Computed values

TaNi3Si5 (Imm2) by MACE-MPA-0 (machine-learned potential) → E_f -0.31 eV per atom
CrCo2PtN (P4/mmm) by SevenNet-l3i5 (machine-learned potential) → E_f -0.23 eV per atom